Computed values

## rhombohedral NpB$_2$Ge (R$\bar{3}$m, rhombohedral)
PBEsol+SOC results
N(E) within ~0.4 eV of E$_F$: 1.367 states/eV per atom
largest single-site spin moment (m$_{max}$): 2.997 μ_B
magnitude of the largest atomic orbital magnetic moment: 3.135 μ_B

## paramontroseite VO2 (Pnma), +2% uniaxial strain along [001], other dimensions held
DFT (LDA) results
N(E) within ~0.4 eV of E$_F$: 0.612 states/eV per atom
spin polarization P close to the Fermi level: 67.10 %
largest single-site spin moment (m$_{max}$): 0.983 μ_B